Simulation summary

| compound | space group | method | minimum H–O interatomic distance [angstrom] | minimum B–O interatomic distance [angstrom] | minimum Rb–O interatomic distance [angstrom] |
|---|---|---|---|---|---|
| RbB5O6(OH)4·2H2O | Aea2 | r2SCAN+rVV10 | 0.98 | 1.36 | 2.88 |